DFT results

## orthorhombic LuCuPbSe3 (space group Cmcm)
LDA results
remark: doubtful: it includes the strain energy of another functional's geometry
E_form: -0.97 eV/atom

## tetragonal AgCuZnGeTe4 (space group I-4), Cd-for-Zn substitution, sublattice concentration 1/5
PBEsol results
DOS within ~0.4 eV of EF: 0.184 states/eV per atom

## WSnS4, Al-for-Sn substitution in a sheet, sublattice concentration 1/6
PBEsol results
remark: doubtful
DOS within ~0.4 eV of EF: 0.379 states/eV per atom

## hexagonal Mn4AlSnC2 (space group P-6m2), (11-20) facet, 5.9 Å thick film
HISS results
remark: not the ground state
DOS within ~0.2 eV of EF: 0.297 states/eV per atom
spin polarisation near the Fermi level: 2.99 %
largest atomic spin magnetic moment: 3.466 μB

## triclinic Sn2Si5CGe6 (space group P1), neutral Si antisite on the Sn site (site 2 of 2), 28-atom supercell, referenced to the pure elements
HSE06 results
remark: doubtful: it includes the strain energy of another functional's geometry
ΔEf: -0.49 eV

## hexagonal Ti2In (space group P6_3/mmc), (11-20) facet, 7.0 Å thick film
r2SCAN results
DOS within ~0.2 eV of EF: 1.495 states/eV per atom

## Sb4Se4TeS (space group C2/m)
BEEF-vdW results
V/N: 30.2 Å^3/atom

## monoclinic HfNb2MoC4 (space group C2/m)
AM05 results
remark: doubtful: it includes the strain energy of another functional's geometry
E_form: -0.57 eV/atom